Formula & Space group & Theory & N(E$_{F}$) [per eV per atom] \\
\hline
MnTeI & #59 & r2SCAN+rVV10 & 0.50 \\
Nb$_{2}$Rh$_{3}$Ir$_{3}$ intermetallic & #47 & r²SCAN & 0.39 \\
Y2PdSi3 & Fmmm & r²SCAN & 0.45 \\
InRh3O6 & Cmmm & r²SCAN & 0.47 \\